Simulation summary

With PET-OMat-S (machine-learned potential), we obtain for Hf2ZrSTe3Se2 (Cm) (remark: doubtful: it includes the strain energy of another functional's geometry) a ΔEf of -1.1 eV atom⁻¹.

With DFT-PBE, we obtain for Hf substituting for La (site 1 of 3) in Cs3La3Si2I4 (Cc) (1 in 6) an a-axis length of 10.34 Å, a cell parameter along the b axis of 14.27 Å, a c-axis lattice parameter of 15.26 Å, a mean dopant-site bond length (CN = 2) of 2.599 Å and a relative change in mean atomic volume of -3.515 %.

Calculations on a (100) slab of tetragonal Fe₂BaAs₂ (I4/mmm) (thickness t = 11.7 Å) with r2SCAN+rVV10 (remark: doubtful) yield a near-Fermi-level density of states (DOS, window half-width ≈ 0.2 eV) of 0.894 states/eV per atom.

With DFT-PBEsol, we obtain for LuLaO₃ (P3̄m1) an a-axis length of 3.744 Å and a c-axis lattice parameter of 11.74 Å.